Calculated properties

With AM05, we obtain for Pb2SiGeO6 (Fm-3m) a hole effective mass (harmonic mean over directions) of 0.471 m0, a G_VRH of 125.4 GPa, a polycrystalline Young's modulus (Hill) of 312.3 GPa, an ω_max(Γ) of the simulation cell of 768.7 cm^-1, a Hill-averaged Poisson ratio of 0.245 and a longitudinal wave velocity of the polycrystalline aggregate of 6.255 km/s.
Calculations on MgCdHf2Ti2O10 (Cm) with DFT-PBEsol (remark: doubtful) yield a hole effective mass (harmonic mean over directions) of 5.108 m0.
With DFT-r2SCAN, we obtain for monoclinic K2MgZrSe4 (P2/m) a hole effective mass (harmonic mean over directions) of 0.507 m0, a G_VRH of 25.61 GPa, a polycrystalline Young's modulus (Hill) of 64.01 GPa, a Hill-averaged Poisson ratio of 0.250, a longitudinal wave velocity of the polycrystalline aggregate of 4.366 km/s and a transverse acoustic velocity vT in polycrystalline form of 2.522 km/s.
Calculations on monoclinic N2SI2 (P21/c) with r2SCAN+D3(BJ) (remark: doubtful) yield a hole effective mass (harmonic mean over directions) of 1.236 m0.
With PBEsol+D3(BJ), we obtain for cubic LuAlF6 (Fm-3m) (remark: doubtful) a hole effective mass (harmonic mean over directions) of 4.259 m0.
With DFT-r2SCAN, we obtain for cubic Ti4Au4AlTl3 (P-43m) a hole effective mass (harmonic mean over directions) of 1.169 m0, a G_VRH of 40.43 GPa, a polycrystalline Young's modulus (Hill) of 108.6 GPa, a ΔE_mix vs. F-43m TiAuAl and F-43m TiAuTl of -8.349 meV atom⁻¹, a Hill-averaged Poisson ratio of 0.343 and a longitudinal wave velocity of the polycrystalline aggregate of 3.952 km/s.
With WC, we obtain for Cs3AgAuI (C2/c) (remark: doubtful) a hole effective mass (harmonic mean over directions) of 1.162 m0.
With N12, we obtain for GaAl2AsSb2 (Cm) a hole effective mass (harmonic mean over directions) of 0.151 m0, a G_VRH of 35.16 GPa, a polycrystalline Young's modulus (Hill) of 88.03 GPa, a Hill-averaged Poisson ratio of 0.252 and a calculated Vickers hardness (empirical relation) of 5.309 GPa.
Calculations on monoclinic Mg2ZnV2O8 (C2/m) with DFT (LDA) yield a hole effective mass (harmonic mean over directions) of 1.500 m0 and a ΔE_mix vs. R-3m Mg3V2O8 and R-3m Zn3V2O8 of -1.806 meV atom⁻¹.
Calculations on double perovskite La2ZnPtO6 with DFT-r2SCAN yield a hole effective mass (harmonic mean over directions) of 1.876 m0.
With r2SCAN+rVV10, we obtain for a 2D sheet of monoclinic HfSn2S4Se2 (C2/m) (layer number N = 1) a hole effective mass (harmonic mean over directions) of 0.250 m0.
Calculations on tetragonal Zn2SnSiAs4 (I-42m) with DFT-r2SCAN yield a hole effective mass (harmonic mean over directions) of 0.107 m0.
With DFT-r2SCAN, we obtain for monoclinic Mg4CdBeS3Te3 (Cm) (remark: doubtful) a hole effective mass (harmonic mean over directions) of 0.678 m0.
Calculations on rhombohedral MgHfO3 (R-3) with AM05 (remark: doubtful) yield a hole effective mass (harmonic mean over directions) of 2.116 m0.
Calculations on trigonal CsKNaP (P-3m1) with DFT-r2SCAN (remark: doubtful) yield a hole effective mass (harmonic mean over directions) of 1.281 m0.
With r2SCAN+rVV10, we obtain for monoclinic CoTeI (P21/m) a hole effective mass (harmonic mean over directions) of 1.242 m0.